First-principles data

- Cs2Ge2Cl3Br3 (space group Cm), neutral Cl vacancy (VCl) (1-fold site), simulation box of 30 atoms: PBE cell spin magnetic moment 1 μB, largest atomic spin magnetic moment 0.160 μB
- hafnium zirconate (space group Pc), neutral Zr vacancy (VZr), simulation box of 24 atoms: PBEsol (remark: doubtful: the moment doesn't fit the electron count, so bands are partly filled on this k-mesh) cell spin magnetic moment 1.146 μB, largest atomic spin magnetic moment 0.520 μB
- GeBi2Te4, neutral Bi on the Te site (BiTe) (next to 3 Ge) in a sheet, supercell of 28 atoms at an in-plane biaxial strain of +1%: r2SCAN (remark: doubtful) cell spin magnetic moment 0.333 μB, largest atomic spin magnetic moment 0.041 μB
- ZrMo3Te8 (space group Pm), Fe substituting for Mo (FeMo) (site 2 of 3), 1 out of 6: HSEsol cell spin magnetic moment 1.683 μB, largest atomic spin magnetic moment 3.202 μB
- InGa3Al2P6 (space group P3m1), neutral P vacancy (VP) (site 3 of 6), simulation box of 36 atoms: LAK cell spin magnetic moment 1 μB, largest atomic spin magnetic moment 0.159 μB
- Ba2ZrTiO6 (space group P4mm), As substituting for O (AsO) (next to 1 Ti), 1 out of 24: PBEsol cell spin magnetic moment 1 μB, largest atomic spin magnetic moment 0.291 μB
- In3Al3P2Sb4 (space group P3m1), Si substituting for P (SiP) (next to 4 Al), 16.7% Si doping: HSE06 (remark: doubtful: differences from other cells or methods may come from unequal k-meshes, smearings or other settings) cell spin magnetic moment 0.000 μB, largest atomic spin magnetic moment 0.000 μB
- TiO2 (space group P3121), P substituting for O, 1 in 18: PBE cell spin magnetic moment 1 μB, largest atomic spin magnetic moment 0.392 μB
- willemite-II Si3N4 (space group I-43d), V substituting for Si, 1 in 12: AM05 cell spin magnetic moment 1 μB, largest atomic spin magnetic moment 0.945 μB
- Si3Ge2Sn (space group P3m1), neutral interstitial H (H_i), 24-atom supercell, +1% in-plane biaxial strain, (0001)-oriented in the ordered crystal's frame: LDA (remark: doubtful) cell spin magnetic moment 0.006 μB, largest atomic spin magnetic moment 0.000 μB
- Rb2PdC2 (space group P-3m1), B substituting for C (BC), (0001)-oriented, in-plane biaxial strain of -0.75%, 1 of 12 sites doped: r2SCAN (remark: doubtful) cell spin magnetic moment 1 μB
- stannite-type copper cobalt tin sulphide, neutral Sn vacancy (VSn), simulation box of 32 atoms: r2SCAN (remark: doubtful: the moment doesn't fit the electron count, so bands are partly filled on this k-mesh) cell spin magnetic moment 2.296 μB, largest atomic spin magnetic moment 2.077 μB
- antimony sulphoiodide (space group Pnma), Te substituting for I (TeI), 1 out of 8: r²SCAN+rVV10 cell spin magnetic moment 1 μB, largest atomic spin magnetic moment 0.410 μB
- θ-aluminum(III) oxide (space group C2/m), Zr substituting for Al (ZrAl) (4-fold site), 1 out of 12: LDA cell spin magnetic moment 0.999 μB
- rocksalt muriate of potash, Te substituting for Cl (TeCl), 1 out of 16: PBE cell spin magnetic moment 0.998 μB, largest atomic spin magnetic moment 0.427 μB
- InAl2P2As (space group P3m1), Se substituting for P (SeP) (next to 1 Al and 3 In), 1 out of 8: mBJ (remark: doubtful) cell spin magnetic moment 0.333 μB, largest atomic spin magnetic moment 0.010 μB
- red copper oxide (space group Pn-3m), Ni substituting for Cu (NiCu), 1 out of 16: AM05 cell spin magnetic moment 0.975 μB, largest atomic spin magnetic moment 0.522 μB
- K4AgAuSb2 (space group C2/m), neutral Sb on the Au site (SbAu), simulation box of 32 atoms: PBE (remark: doubtful: the moment doesn't fit the electron count, so bands are partly filled on this k-mesh) cell spin magnetic moment 0.500 μB, largest atomic spin magnetic moment 0.074 μB
- W3MoSe8 (space group Pmm2), neutral W vacancy (site 1 of 3), 24-atom cell: PBE+D3(BJ) (remark: doubtful: the moment doesn't fit the electron count, so bands are partly filled on this k-mesh) cell spin magnetic moment 0.750 μB, largest atomic spin magnetic moment 0.106 μB
- K2TaNbO6 (space group P4/mmm), neutral K vacancy (VK), simulation box of 40 atoms: r2SCAN (remark: doubtful: the cell isn't fully relaxed) cell spin magnetic moment 0.563 μB, largest atomic spin magnetic moment 0.036 μB
- Ga4NP3 (space group P-4m2), neutral native P interstitial (P_i), simulation box of 32 atoms: PBE cell spin magnetic moment 1 μB, largest atomic spin magnetic moment 0.099 μB
- SiGe5N8 (space group Pm), neutral N vacancy (VN) (site 2 of 8), simulation box of 28 atoms: PBE+D3(BJ) cell spin magnetic moment 0.996 μB, largest atomic spin magnetic moment 0.254 μB
- InGaS2 (space group P63mc), neutral In vacancy (VIn), (0001)-oriented, in-plane biaxial strain of +1.5%, supercell size 32 atoms: r²SCAN+D4 cell spin magnetic moment 0.995 μB, largest atomic spin magnetic moment 0.177 μB
- SbAlSe3 (space group P3m1), Ti substituting for Sb (TiSb), 14.3% Ti doping: LDA (remark: doubtful: the moment doesn't fit the electron count, so bands are partly filled on this k-mesh) cell spin magnetic moment 0.756 μB, largest atomic spin magnetic moment 0.475 μB
- ScGa2AlN4 (space group P3m1), neutral Ga vacancy (VGa) (site 1 of 2), simulation box of 32 atoms: PBE (remark: doubtful) cell spin magnetic moment 3.001 μB
- SbNi2AlO6 (space group R3), Sn substituting for Al (SnAl), 1 out of 4: LDA (remark: doubtful) cell spin magnetic moment 0.236 μB, largest atomic spin magnetic moment 1.406 μB
- FePI (space group Pmn21), Ge substituting for P (GeP), 1 out of 8: LDA (remark: doubtful: the moment doesn't fit the electron count, so bands are partly filled on this k-mesh) cell spin magnetic moment 0.852 μB, largest atomic spin magnetic moment 0.386 μB
- barium dihydride (space group Fm-3m), K substituting for Ba (KBa), 1 out of 16: optB88-vdW (remark: doubtful: the moment doesn't fit the electron count, so bands are partly filled on this k-mesh) cell spin magnetic moment 0.749 μB, largest atomic spin magnetic moment 0.021 μB
- orthorhombic KCNS, O substituting for N (ON), 1 out of 8: r2SCAN cell spin magnetic moment 1 μB, largest atomic spin magnetic moment 0.155 μB
- WMoTe4 (space group Cm), Cr substituting for W (CrW), 1 out of 6: r²SCAN+rVV10 cell spin magnetic moment 0.000 μB, largest atomic spin magnetic moment 2.406 μB
- CdHgSTe (space group P3m1), vanadium substituting for Cd, 25% V-doped, at a (0001) biaxial strain of +0.8% (ordered structure's axes): LDA (remark: doubtful: the moment doesn't fit the electron count, so bands are partly filled on this k-mesh) cell spin magnetic moment 2.488 μB, largest atomic spin magnetic moment 2.486 μB
- trigermanium tetranitride (space group I-43d), Sb substituting for Ge (SbGe), 1 out of 12: PBEsol (remark: doubtful) cell spin magnetic moment 0.478 μB, largest atomic spin magnetic moment 0.053 μB